Calculations on tetragonal ZrPd$_{14}$Ag (space group P4/mmm, tetragonal) with r²SCAN yield an electronic density of states at the Fermi level N(E$_F$) of 1.02 per eV per atom.

Calculations on hexagonal ScAuZn (space group P$\bar{6}$2m, hexagonal) with r²SCAN yield an electronic density of states at the Fermi level N(E$_F$) of 0.78 per eV per atom.